[LAK on r2SCAN geometries] amorphous gallium zinc oxide with an atomic Ga:Zn ratio of 1:1, O atom (bonded to 2 Ga and 1 Zn; 2.99 Å from the defect) at interstitial H (charge -1; as a hydroxyl; nearest metals Ga at 2.5 Å, Ga at 2.5 Å, Zn at 2.5 Å, Zn at 2.6 Å and Zn at 2.8 Å) (remark: such values missed their lab check; a learned potential made the glass; metals trap two of the electrons, and in HSE06 such forms are almost never as stable as charge +1): quadrupole coupling C_Q of ¹⁷O = 6.10 MHz
[r²SCAN] a-InGaZnO (In:Ga:Zn = 1:1:2), O atom (bonded to 1 In, 1 Ga and 2 Zn; 3.73 Å from the defect) at an O vacancy holding two H (charge 0; as two H on metals; the missing O was bonded to 1 In and 3 Zn; nearest metals Zn at 1.8 Å, In at 2.1 Å, Zn at 2.1 Å, Zn at 2.6 Å and Zn at 3.5 Å) (remark: such values missed their lab check; a learned potential made the glass): quadrupole coupling C_Q of ¹⁷O = 3.35 MHz, field-gradient asymmetry η = 0.47
[LAK on r2SCAN geometries] a-InGaZnO (In:Ga:Zn = 2:1:1), O atom (bonded to 3 In and 1 Zn at 1.97 to 2.26 Å), quenched structure 3, no defects (remark: such values missed their lab check; a learned potential made the glass): quadrupole coupling C_Q of ¹⁷O = 1.77 MHz
[r²SCAN] amorphous In-Ga-Zn oxide (In:Ga:Zn = 3:1:2), O atom (bonded to 2 In and 1 Zn at 1.94 to 2.18 Å), defect-free, quenched sample 4 (remark: such values missed their lab check; a learned potential made the glass): quadrupole coupling C_Q of ¹⁷O = 2.38 MHz, field-gradient asymmetry η = 0.59
[LAK on r2SCAN geometries] a-InGaZnO (In:Ga:Zn = 2:1:2), O atom (bonded to 1 Ga and 2 Zn at 1.82 to 1.96 Å), quenched structure 2, no defects (remark: such values missed their lab check; a learned potential made the glass): quadrupole coupling C_Q of ¹⁷O = -3.51 MHz
[LAK on r2SCAN geometries] InGaZnO4 in the amorphous state, O atom (neighbours Zn at 1.96 Å (which has 4 O), Zn at 2.03 Å (4 O), In at 2.19 Å (6 O), In at 2.23 Å (6 O); 2.58 Å from the defect) at an O vacancy (charge +2; the missing O was bonded to 1 Ga and 2 Zn; nearest metals Zn at 2.2 Å, Ga at 2.5 Å, Zn at 2.8 Å, Ga at 3.1 Å and Ga at 3.5 Å) (remark: such values missed their lab check; a learned potential made the glass): quadrupole coupling C_Q of ¹⁷O = 2.34 MHz, field-gradient asymmetry η = 0.70
[HSE06 on r2SCAN geometries] amorphous indium gallium oxide with an atomic In:Ga ratio of 1:1, O atom (bonded to 3 In and 1 Ga at 2.11 to 2.22 Å), quenched structure 2, no defects (remark: such values missed their lab check; a learned potential made the glass): quadrupole coupling C_Q of ¹⁷O = 3.86 MHz
[LAK on r2SCAN geometries] amorphous In-Ga-Zn oxide (In:Ga:Zn = 10:1:1), O atom (bonded to 4 In; 3.42 Å from the defect) at interstitial H (charge +1; as a hydroxyl; nearest metals In at 2.5 Å, In at 2.7 Å, Ga at 2.7 Å, In at 2.8 Å and In at 2.9 Å) (remark: such values missed their lab check; a learned potential made the glass; includes a lasting rearrangement of the glass): quadrupole coupling C_Q of ¹⁷O = 1.44 MHz
[LAK on r2SCAN geometries] amorphous gallium zinc oxide with an atomic Ga:Zn ratio of 5:1, O atom (bonded to 3 Ga; 3.31 Å from the defect) at an O vacancy (charge +2; the missing O was bonded to 2 Ga and 2 Zn; nearest metals Ga at 2.2 Å, Ga at 2.4 Å, Zn at 2.5 Å, Zn at 2.7 Å and Ga at 3.0 Å) (remark: such values missed their lab check; a learned potential made the glass; includes a lasting rearrangement of the glass): quadrupole coupling C_Q of ¹⁷O = 5.44 MHz
[r²SCAN] a-InGaZnO (In:Ga:Zn = 4:2:3), O atom (bonded to 3 In and 1 Ga; to 2 In and 1 Ga without the defect; 2.86 Å from the defect) at interstitial H (charge -1; as H on metal; nearest metals In at 1.8 Å, In at 2.0 Å, Ga at 2.8 Å, Zn at 3.3 Å and Zn at 3.4 Å) (remark: such values missed their lab check; a learned potential made the glass; usually not the lowest form at this charge; includes a lasting rearrangement of the glass): quadrupole coupling C_Q of ¹⁷O = 3.14 MHz, field-gradient asymmetry η = 0.65
[r²SCAN] amorphous In-Zn oxide (In:Zn = 1:3), O atom (bonded to 1 In and 2 Zn; 2.54 Å from the defect) at interstitial H (charge -1; as H on metal; nearest metals Zn at 1.8 Å, Zn at 1.9 Å, In at 2.1 Å, Zn at 2.9 Å and Zn at 3.0 Å) (remark: such values missed their lab check; a learned potential made the glass; usually not the lowest form at this charge): quadrupole coupling C_Q of ¹⁷O = 5.21 MHz, field-gradient asymmetry η = 0.23
[HSE06 on r2SCAN geometries] amorphous indium gallium oxide with an atomic In:Ga ratio of 2:1, O atom (bonded to 4 In at 2.08 to 2.28 Å), quenched structure 1, no defects (remark: such values missed their lab check; a learned potential made the glass): quadrupole coupling C_Q of ¹⁷O = -2.48 MHz
[LAK on r2SCAN geometries] a-InGaZnO (In:Ga:Zn = 1:3:2), O atom (bonded to 2 Ga and 1 Zn; 3.25 Å from the defect) at interstitial H (charge -1; as a hydroxyl; nearest metals Ga at 2.4 Å, Ga at 2.5 Å, Zn at 2.6 Å, Zn at 2.7 Å and In at 2.8 Å) (remark: such values missed their lab check; a learned potential made the glass; metals trap two of the electrons, and in HSE06 such forms are almost never as stable as charge +1): quadrupole coupling C_Q of ¹⁷O = 5.06 MHz
[r²SCAN] Ga2O3 in the amorphous state, O atom (bonded to 3 Ga; 3.92 Å from the defect) at an O vacancy holding one H (charge +1; as H on metal; the missing O was bonded to 3 Ga; nearest metals Ga at 1.7 Å, Ga at 2.0 Å, Ga at 2.0 Å, Ga at 2.9 Å and Ga at 3.1 Å) (remark: such values missed their lab check; a learned potential made the glass): quadrupole coupling C_Q of ¹⁷O = 6.12 MHz, field-gradient asymmetry η = 0.19
[r²SCAN] amorphous In2O3, O atom (bonded to 4 In; 3.38 Å from the defect) at interstitial H (charge -1; as a hydroxyl; nearest metals In at 2.6 Å, In at 2.7 Å, In at 2.7 Å, In at 2.8 Å and In at 2.9 Å) (remark: such values missed their lab check; a learned potential made the glass; it may ionize in a larger cell; metals trap two of the electrons, and in HSE06 such forms are almost never as stable as charge +1): quadrupole coupling C_Q of ¹⁷O = -1.51 MHz, field-gradient asymmetry η = 0.84
[LAK on r2SCAN geometries] a-InGaZnO (In:Ga:Zn = 3:1:1), O atom (bonded to 2 In and 2 Zn; 2.84 Å from the defect) at an O vacancy (charge 0; the missing O was bonded to 1 In and 2 Ga; nearest metals Ga at 1.6 Å, In at 1.7 Å, Ga at 2.4 Å, Zn at 2.6 Å and In at 3.4 Å) (remark: such values missed their lab check; a learned potential made the glass): quadrupole coupling C_Q of ¹⁷O = 2.71 MHz
[HSE06 on r2SCAN geometries] a-InGaZnO (In:Ga:Zn = 1:3:6), O atom (bonded to 1 Ga and 2 Zn; 3.14 Å from the defect) at an O vacancy (charge 0; the missing O was bonded to 1 In, 2 Ga and 1 Zn; nearest metals Ga at 1.6 Å, Ga at 1.7 Å, Zn at 1.8 Å, In at 2.8 Å and Ga at 3.2 Å) (remark: such values missed their lab check; a learned potential made the glass): quadrupole coupling C_Q of ¹⁷O = 5.58 MHz
[r²SCAN] amorphous In-Ga-Zn oxide (In:Ga:Zn = 1:2:1), O atom (bonded to 1 In, 1 Ga and 1 Zn; 3.45 Å from the defect) at interstitial H (charge -1; as H on metal; nearest metals Zn at 1.8 Å, In at 1.9 Å, Zn at 2.8 Å, Ga at 3.0 Å and Zn at 3.2 Å) (remark: such values missed their lab check; a learned potential made the glass; usually not the lowest form at this charge; includes a lasting rearrangement of the glass): quadrupole coupling C_Q of ¹⁷O = 4.98 MHz, field-gradient asymmetry η = 0.70
[HSE06 on r2SCAN geometries] a-InGaZnO (In:Ga:Zn = 5:1:6), O atom (neighbours In at 2.14 Å (which has 5 O), In at 2.14 Å (5 O), In at 2.20 Å (5 O), Zn at 2.33 Å (4 O); 2.58 Å from the defect) at an O vacancy holding two H (charge 0; as two H on metals; the missing O was bonded to 3 In; nearest metals In at 2.0 Å, In at 2.4 Å, In at 2.5 Å, In at 2.6 Å and In at 3.1 Å) (remark: such values missed their lab check; a learned potential made the glass; includes a lasting rearrangement of the glass): quadrupole coupling C_Q of ¹⁷O = -2.47 MHz, field-gradient asymmetry η = 0.18
[LAK on r2SCAN geometries] amorphous In-Ga-Zn oxide (In:Ga:Zn = 5:1:3), O atom (bonded to 3 In; 3.15 Å from the defect) at interstitial H (charge +1; as a hydroxyl; nearest metals Zn at 2.2 Å, Ga at 2.4 Å, In at 2.5 Å, In at 2.8 Å and In at 2.9 Å) (remark: such values missed their lab check; a learned potential made the glass): quadrupole coupling C_Q of ¹⁷O = 4.74 MHz
[LAK on r2SCAN geometries] amorphous In-Zn oxide (In:Zn = 2:1), O atom (neighbours Zn at 1.88 Å (which has 4 O), In at 2.07 Å (5 O), In at 2.13 Å (5 O); 2.49 Å from the defect) at interstitial H (charge -1; as H on metal; nearest metals Zn at 1.6 Å, In at 2.1 Å, In at 3.1 Å, In at 3.6 Å and Zn at 3.6 Å) (remark: such values missed their lab check; a learned potential made the glass; usually not the lowest form at this charge): quadrupole coupling C_Q of ¹⁷O = 5.00 MHz, field-gradient asymmetry η = 0.45
[r²SCAN] amorphous In-Ga-Zn oxide (In:Ga:Zn = 4:1:1), O atom (neighbours In at 2.10 Å (which has 5 O), In at 2.12 Å (5 O), In at 2.12 Å (5 O), In at 2.52 Å (6 O); 2.74 Å from the defect) at an O vacancy (charge +2; the missing O was bonded to 3 In and 1 Zn; nearest metals In at 2.3 Å, In at 2.4 Å, In at 2.4 Å, Zn at 2.7 Å and Ga at 3.6 Å) (remark: such values missed their lab check; a learned potential made the glass; includes a lasting rearrangement of the glass): quadrupole coupling C_Q of ¹⁷O = 2.88 MHz, field-gradient asymmetry η = 0.79
[LAK on r2SCAN geometries] amorphous In-Zn oxide (In:Zn = 1:2), O atom (bonded to 2 In and 1 Zn at 1.92 to 2.08 Å), defect-free, quenched sample 2 (remark: such values missed their lab check; a learned potential made the glass): quadrupole coupling C_Q of ¹⁷O = 3.49 MHz
[HSE06 on r2SCAN geometries] amorphous In-Ga-Zn oxide (In:Ga:Zn = 2:1:3), O atom (bonded to 2 In and 2 Zn; 3.31 Å from the defect) at an O vacancy holding one H (charge -1; as H on metal; the missing O was bonded to 1 In, 2 Ga and 1 Zn; nearest metals Ga at 1.3 Å, In at 1.7 Å, Zn at 2.7 Å, Ga at 3.1 Å and Zn at 3.3 Å) (remark: such values missed their lab check; a learned potential made the glass; metals trap two of the electrons, and in HSE06 such forms are almost never as stable as charge +1; the sign means little, as η is near 1): quadrupole coupling C_Q of ¹⁷O = -2.58 MHz